ordered W₀.₅Mo₀.₅O₃ (P4/nmm, tetragonal), N dopant on an O site (N_O) (next to 1 W), substituted fraction x = 1/24 / WC (remark: doubtful: it includes the strain energy of another functional's geometry) / ΔE_sub: 4.90 eV
SnSiGe2 (P-4m2), P substituting for Ge, 1 in 16 / AM05 (remark: doubtful: it includes the strain energy of another functional's geometry) / ΔE_sub: 0.30 eV